Formula & Symmetry & System & Method & Remark & Result \\
\hline
ZrTe & Fm3̄m, cubic & - & PBE & doubtful & Fermi velocity averaged over the Fermi surface 6.264 10⁵ m/s \\
BiSnCuAu & P3m1, trigonal & - & WC & doubtful & Fermi velocity averaged over the Fermi surface 7.885 10⁵ m/s \\
CuRhO2 & R-3m & at 6 GPa & LDA & doubtful & Fermi velocity averaged over the Fermi surface 3.421 10⁵ m/s \\
CoRuMo₂ & P3m1, trigonal & - & PBEsol & - & Fermi velocity averaged over the Fermi surface 3.320 10⁵ m/s; near-EF spin polarization -10.26 %; maximum site-projected spin moment 0.750 μB \\
PbCdZn₂ & F4̄3m, cubic & - & r²SCAN & - & Fermi velocity averaged over the Fermi surface 10.17 10⁵ m/s \\
InNaO & P4/mmm & - & PBE & doubtful & Fermi velocity averaged over the Fermi surface 5.841 10⁵ m/s \\
B2 AlNi & - & on the lattice of RuAl & WC+SOC & doubtful & Fermi velocity averaged over the Fermi surface 6.691 10⁵ m/s \\
hcp Ag & P6₃/mmc, hexagonal & -3% biaxial strain in the (0001) plane, other dimensions held & r²SCAN & - & Fermi velocity averaged over the Fermi surface 13.91 10⁵ m/s; mean in-plane normal stress in the tension-positive convention -8.772 GPa \\
NiMo₂ & Fm3̄m, cubic & - & PBEsol & doubtful & Fermi velocity averaged over the Fermi surface 3.530 10⁵ m/s \\
Pb₂CGe & R3m, rhombohedral & +1.8% shear strain between [0001] and [1-100] & PBE+D3 & doubtful & Fermi velocity averaged over the Fermi surface 8.167 10⁵ m/s \\
AlCuAg₂ & P3m1, trigonal & +1.6% uniaxial strain along [11-20], other dimensions held & PBE+D3 & doubtful & Fermi velocity averaged over the Fermi surface 9.241 10⁵ m/s \\
Cd₃Pd & Pm3̄m, cubic & on the lattice of PdAu3 & r²SCAN & - & Fermi velocity averaged over the Fermi surface 12.59 10⁵ m/s \\
TiZrGe₂ & R3̄m, rhombohedral & -1.6% uniaxial strain along [0001] & revTPSS & doubtful & Fermi velocity averaged over the Fermi surface 4.129 10⁵ m/s \\
AuAg & P-6m2 & - & MS2 & - & Fermi velocity averaged over the Fermi surface 12.45 10⁵ m/s \\
Zn2SbBr & P3m1 & on the lattice of Zn2AsBr & rev-vdW-DF2 & doubtful & Fermi velocity averaged over the Fermi surface 4.721 10⁵ m/s \\
NiCu & Pm-3m & - & RPBE & - & Fermi velocity averaged over the Fermi surface 2.174 10⁵ m/s; maximum site-projected spin moment 0.168 μB \\
AlInZn & P4mm, tetragonal & - & r²SCAN & doubtful & Fermi velocity averaged over the Fermi surface 10.14 10⁵ m/s \\
rock-salt HfN & - & - & optB88-vdW & doubtful & Fermi velocity averaged over the Fermi surface 11.09 10⁵ m/s \\
AlZr₃ & Pm3̄m, cubic & - & PBE & doubtful & Fermi velocity averaged over the Fermi surface 3.196 10⁵ m/s \\
CuAl & R3̄m, rhombohedral & -0.5% biaxial strain in the (10-10) plane & r²SCAN & doubtful & Fermi velocity averaged over the Fermi surface 8.066 10⁵ m/s \\
AlIn₃ & P6̄m2, hexagonal & - & PBE & doubtful & Fermi velocity averaged over the Fermi surface 9.887 10⁵ m/s \\
InPd₂Sb & P4/mmm, tetragonal & - & PBEsol & - & Fermi velocity averaged over the Fermi surface 6.791 10⁵ m/s \\
NbN & Fm-3m & - & LDA (VWN) & doubtful & Fermi velocity averaged over the Fermi surface 8.471 10⁵ m/s \\
NiCoRu₂ & P4/mmm, tetragonal & on the lattice of Fe2CoNi & LDA & doubtful & Fermi velocity averaged over the Fermi surface 2.771 10⁵ m/s \\